{"compound": "InGaCr2O6", "space_group": "R3", "method": "r2SCAN+U and HSE06", "remark": "signs depend on the cell's orientation", "e11 [C/m²]": -0.33, "e14 [C/m²]": -0.03, "e15 [C/m²]": 0.28, "e22 [C/m²]": 0.27, "e31 [C/m²]": 0.22, "e33 [C/m²]": -0.78}
{"compound": "C18H24CdN10O6", "space_group": "P-1, No. 2", "system": "negative charge carriers (e⁻)", "method": "HSE06 with spin–orbit coupling", "remark": "The electrons are so heavy that they may hop rather than move in bands, which the calculation assumes", "absolute Seebeck coefficient S(T = 300 K) at doping level N = 1e+18 cm⁻³ [uV/K]": -741, "absolute Seebeck coefficient S(T = 300 K) at doping level N = 1e+19 cm⁻³ [uV/K]": -543, "absolute Seebeck coefficient S(T = 300 K) at doping level N = 1e+20 cm⁻³ [uV/K]": -344, "absolute Seebeck coefficient S(T = 300 K) at doping level N = 1e+21 cm⁻³ [uV/K]": -144}
{"compound": "La4CuO7", "space_group": "C2/m, No. 12", "method": "r²SCAN", "average linear thermal expansion coefficient at 300 K [ppm/K]": 11.8, "average linear CTE (300–1000 K) [ppm/K]": 12.8, "mean linear CTE at 300 K (full QHA) [ppm/K]": 12.7, "mode-averaged Grüneisen parameter ⟨γ⟩ at T = 300 K": 1.83, "thermal pressure coefficient at 300 K [MPa/K]": 4.2, "ΔVZP/V_static [% of volume]": 0.65}
{"compound": "cubic ZnTe", "system": "600 K", "method": "r2SCAN+rVV10", "cubic-to-harmonic force ratio in percent at classical thermal displacements": 29, "percentage contribution of four-phonon processes to the scattering of heat-carrying phonons": 38, "percentage of lattice thermal conductivity from wave-like tunnelling": 2}
{"compound": "La2O2Se", "space_group": "P-3m1, No. 164", "system": "600 K", "method": "r²SCAN", "upper cut-off frequency enclosing 50% of the integrated spectral thermal conductivity κ(ω) [cm-1]": 69, "upper cut-off frequency enclosing 90% of the integrated spectral thermal conductivity κ(ω) [cm-1]": 120}
{"compound": "Ba2AgTeO6", "space_group": "I4/m, No. 87", "system": "300 K", "method": "r²SCAN", "cutoff frequency for 50% of the phonon heat transport in 100 nm grains [cm-1]": 65, "cutoff frequency for 90% of the phonon heat transport in 100 nm grains [cm-1]": 177}
{"compound": "defect chalcopyrite CdIn2Se4", "method": "r2SCAN+rVV10", "remark": "without LO-TO splitting", "maximum zone-center phonon frequency (no LO-TO splitting) [cm-1]": 220}
{"compound": "CsNaTiO3", "space_group": "Cmcm, No. 63", "method": "r²SCAN", "formation energy per atom [eV/atom]": -2.64}
{"compound": "MgCr2O4", "space_group": "Fd-3m, No. 227", "system": "300 K", "method": "r2SCAN+U", "upper cut-off frequency enclosing 50% of the integrated spectral thermal conductivity κ(ω) [cm-1]": 91, "upper cut-off frequency enclosing 90% of the integrated spectral thermal conductivity κ(ω) [cm-1]": 213}
{"compound": "Y2NiTiO6", "space_group": "P21/c", "method": "r2SCAN+U", "root-mean-square displacement of yttrium atoms along a at 298 K [angstrom]": 0.071, "√⟨u_b²⟩ of Y at 298 K [angstrom]": 0.063, "rms displacement of Y along c at 298 K [angstrom]": 0.072, "root-mean-square displacement of nickel atoms along a at 298 K [angstrom]": 0.063, "√⟨u_b²⟩ of Ni at 298 K [angstrom]": 0.062, "rms displacement of Ni along c at 298 K [angstrom]": 0.061}
{"compound": "TiTa2O6", "space_group": "P42/mnm", "system": "at 600 K", "method": "r2SCAN+U", "κL,a [W/(m·K)]": 4.3, "lattice thermal conductivity along the b axis [W/(m·K)]": 4.3, "κph ∥ c [W/(m·K)]": 3.5}
{"compound": "NdTm3S6", "space_group": "P2_1/m, No. 11", "method": "r²SCAN", "clamped-ion dielectric permittivity ε(∞)": 6.34, "ionic contribution to the dielectric constant": 9.01, "optical refractive index": 2.52, "birefringence Δn": 0.039, "R (below Eg)": 0.186, "electronic polarizability αe [Å³ per formula unit]": 35.0}